Calculated properties

amorphous phase of InGaZnO4 (270 K/ps quench), O atom (bonded to 1 In, 2 Ga and 1 Zn; to 1 In, 1 Ga and 1 Zn without the defect; 3.20 Å from the defect) at an O vacancy (charge 0; the missing O was bonded to 1 In, 1 Ga and 2 Zn; nearest metals Zn at 1.7 Å, Zn at 1.7 Å, Ga at 1.7 Å, In at 2.4 Å and In at 3.4 Å) by HSE06 on r2SCAN geometries (remark: such values missed their lab check; a learned potential made the glass; includes a lasting rearrangement of the glass) => C_Q(¹⁷O) 2.87 MHz